Simulation summary

crystal, space group, system, functional, unit cell dimension a [Å], lattice parameter c [Å], average nearest-neighbor distance at the 6-coordinate dopant site [Å], relative variation of the volume per atom [%]
Ni6AuIn4Bi, P-6m2, "Pb atom occupying an In lattice site (site 2 of 3), 1/12 substitution", r²SCAN, 5.223, 8.727, 2.641, 0.497